First-principles data

According to MS-PBEl, the (100) surface of Mg8Bi [I4/mmm] (9.7 Å film) (remark: doubtful: it includes the strain energy of another functional's geometry) has a γ_surf of 0.70 J m⁻². According to HSE06, NbCo₃Al₂ [P4/mmm] (remark: doubtful: it includes the strain energy of another functional's geometry) has a ΔHf of -0.24 eV atom⁻¹. According to MACE-MPA-0 (machine-learned potential), a neutral In-site vacancy in β-InSe (Se-rich environment, 32 atoms per supercell) (remark: doubtful: it includes the strain energy of another functional's geometry) has a ΔEf of 0.75 eV. At the r²SCAN level, a Sb dopant on a Pd site in TiPd₂ [I4/mmm] (1 out of 18) shows a substitution energy of -0.30 eV.